First-principles data

Within HSE06+D3(BJ)//r2SCAN+rVV10, a single Sb adatom on hydroxylated monoclinic HfO2(-111), with 2.3 terminal OH and 2.3 bridging OH per nm² (prior to any reaction with the substrate) (remark: the same calculation in r2SCAN+rVV10 missed its lab check) is found to have a binding energy against the free atom (positive if bound) of 1.06 eV.

one manganese atom adsorbed on the bare (0001) face of β-phase Si3N4 (prior to any reaction with the substrate) was studied in rev-vdW-DF2 (remark: the same calculation in r2SCAN+rVV10 missed its lab check; the surface is metastable, as it has a lower form), where its binding energy against the free atom (positive if bound) equals 4.25 eV.

an isolated Mg adatom on the bare GaAs(110) surface (prior to any reaction with the substrate) was studied in r2SCAN+rVV10 (remark: this method missed its lab check), where its binding energy against the free atom (positive if bound) equals 1.63 eV.

a single Sn atom adsorbed on clean WC(0001) with W as the outermost layer (prior to any reaction with the substrate) was studied in RPBE (remark: the same calculation in r2SCAN+rVV10 missed its lab check), where its binding energy against the free atom (positive if bound) equals 3.42 eV.